[DD-r2SCANH] CsHO [Cmc2₁]: calculated smallest direct gap = 7.491 eV